{"compound": "wurtzite AlN", "system": "substitutional Li impurity at the Al site paired with a substitutional O impurity at the N site, charge +1, spin 1, about Cs symmetry, nucleus: N with 4 Al at 1.88 to 1.90 Å, 2.93 Å from the atom with the most spin, mean of 2 alike", "method": "r2SCAN on HSE06 geometries", "¹⁴N NQCC [MHz]": 0.21, "∫(ρ↑ − ρ↓) dV over the atom's Voronoi cell [electrons]": 0.046}